crystal, symmetry, system, method, remark, result
HfSiO4, I41/amd, "B on Si's site next to B on Si's site, charge -1, spin 1/2, about C1 symmetry, nucleus: Hf with 8 O at 2.08 to 2.37 Å, 2.32 Å from the atom with the most spin", DD-PBE0 on HSE06 geometries, this charge is never the stable one, net spin on the atom (in its Voronoi cell) -0.011 electrons
the reaction SiBrN(CH3)2* → SiN(CH3)2* + Br* on Mo/Si-terminated tetragonal MoSi2(110), -, -, harmonic transition-state theory on optB88-vdW//rev-vdW-DF2, the same calculation in rev-vdW-DF2 missed its lab check on barriers; the saddle has no imaginary mode on a rigid slab, "log10 of the forward rate constant in s⁻¹ (200 °C) 10.7; log10 of the forward rate constant in s⁻¹ (300 °C) 11.3; log10 of the forward rate constant in s⁻¹ (400 °C) 11.7; log10 of the backward rate constant in s⁻¹ (300 °C, per site at unit coverages) 9.3"
bare Al(111) surface, -, "ordered monolayer of the amine C8H19N (R-NH2 → RNH2*, R = octyl), packing density 4.15 molecules/nm², 2 per supercell", rev-vdW-DF2, "this kind of calculation missed its lab check; such changes were mostly too negative; a thicker slab binds a little more weakly; its size may be too small, as electrons may leak into the layer", change in work function on coating -2.48 eV
rearranged form of bare β-Si3N4(0001), -, "one impact of a neutral 5 eV H atom, incident along the normal, on a line that passes 1.78 Å from N 0.8 Å below the top and 0.46 Å from Si 1.9 Å below the top, slab at 0 K, at the moment of the greatest force on the projectile", r2SCAN molecular dynamics, "one trajectory, not a mean", "force on the projectile 17.7 eV/Å; distance from the projectile to the nearest Si atom 1.11 Å; depth of the projectile (below the host's highest atom, negative above it) 0.90 Å; kinetic energy of the projectile 0.78 eV"